polar orthorhombic phase (Pca21) of bulk ZrO₂, free of mechanical stress by r2SCAN+rVV10 (remark: not checked against measurements) → spontaneous polarization normal to (001) (counted from cubic fluorite) 54.3 μC/cm²
bulk t-PbTiO₃ (P4mm), free of mechanical stress by r2SCAN+rVV10 (remark: not checked against measurements) → spontaneous polarization normal to (001) 91.8 μC/cm²